Computed values

Within DFT-r2SCAN, the (100) facet of orthorhombic Cs2HgClBr3 (No. 71) (film 10.9 angstroms in thickness) is found to have an ionisation energy of 5.53 eV.
Within MS0, the (110) surface of YbCeSe3 (Cmcm) (15.2 Å film) (remark: 4f levels left out) is found to have an ionisation energy of 4.96 eV.
The (010) surface of PtPdTe2Se2 (Pc) (6.5 Å film) was studied in DFT-r2SCAN, where its ionisation energy equals 5.20 eV.
A 2D slab of monoclinic Mo3S2Se3Te (No. 8) (1-layer) was studied in r²SCAN+D3(BJ)-ATM+SOC (remark: doubtful), where its ionisation energy equals 5.12 eV.
Within DFT-PBEsol, the (100) facet of tetragonal Na2TlPO4 (No. 121) (film 8.4 angstroms in thickness) is found to have an ionisation energy of 5.69 eV.
Within MVS, the (010) facet of orthorhombic SrMg2O3 (No. 71) (film 8.3 angstroms in thickness) is found to have an ionisation energy of 4.73 eV.
Within DFT-r2SCAN, the (010) surface of La5PAs4 (Immm) (12.2 Å film) is found to have an ionisation energy of 3.81 eV.
Within mBEEF, the (110) surface of Ag2PdO2 (C2/m) (11.3 Å film) is found to have an ionisation energy of 5.66 eV.
The (110) surface of MgBeSe2 (I-42d) (8.0 Å film) was studied in DFT-r2SCAN, where its ionisation energy equals 6.35 eV.
Within DFT-PBEsol, the (110) facet of tetragonal SrPbSe2 (No. 123) (film 9.2 angstroms in thickness) is found to have an ionisation energy of 4.29 eV.
The (101) facet of tetragonal Tl2SeI4 (No. 139) (film 11.7 angstroms in thickness) was studied in DFT-HSE06, where its ionisation energy equals 5.85 eV.
Within HISS, the (110) facet of triclinic Y3CuO6 (No. 2) (film 5.8 angstroms in thickness) is found to have an ionisation energy of 7.20 eV.
The (010) surface of Al5P2As2Sb (Cm) (8.0 Å film) was studied in WC, where its ionisation energy equals 5.26 eV.
Within r²SCAN+D3(BJ), a 2D slab of monoclinic HfPtS3Se (No. 6) (1-layer) (remark: doubtful) is found to have an ionisation energy of 6.38 eV.
Within sX-LDA, the (010) facet of monoclinic SrH2PbO2Br2 (No. 8) (film 8.1 angstroms in thickness) is found to have an ionisation energy of 6.35 eV.
Within EV93, a 2D slab of orthorhombic stannous oxide (No. 29) (1-layer) is found to have an ionisation energy of 4.92 eV. In experiments on SnO (P4/nmm), the ionisation energy is 4.65 eV (film, p-type, measured in air, photoelectron spectroscopy in air).
The (110) surface of rock-salt SrS (Fm-3m) (6.3 Å film) was studied in rVV10, where its ionisation energy equals 3.91 eV.
Within HLE16, the (001) facet of tetragonal lithium aluminium hydride (No. 88) (film 5.2 angstroms in thickness) is found to have an ionisation energy of 7.89 eV.
Within DFT-r2SCAN, the (110) facet of o-hafnia (No. 29) (film 3.6 angstroms in thickness) is found to have an ionisation energy of 6.65 eV.
A 2D slab of monoclinic GeSiS3 (No. 14) (1-layer) was studied in DFT-HSE06, where its ionisation energy equals 6.41 eV.
A sheet of BiSeBr (P63mc) (4 layers) was studied in r²SCAN+D3(BJ) (remark: doubtful), where its ionisation energy equals 6.76 eV.
The (10-10) facet of trigonal MgCd2Zn3S6 (No. 157) (film 17.6 angstroms in thickness) was studied in DFT-HSE06, where its ionisation energy equals 6.78 eV.
The (100) surface of Cs2Te3 (Immm) (4.4 Å film) was studied in HSEsol, where its ionisation energy equals 3.94 eV.
Within DFT-HSE06, the (11-20) facet of rhombohedral Hg2Zn3Se3Te2 (No. 160) (film 8.5 angstroms in thickness) is found to have an ionisation energy of 5.81 eV.